Computed values

According to HISS, an O vacancy near the interface of amorphous SiO2 on β-Ga2O3(-201) (3.7 Å into the β-Ga2O3 from interface 1, at a site bonded to 3 Ga) (remark: one site in one model; a metastable level in HSE06; a nearby site is lower; a lower state of another sort isn't counted; not converged with the cell's size; the same calculation in HSE06 missed its lab check) has a (+2/+1) defect level above EV of β-Ga₂O₃ of 3.58 eV.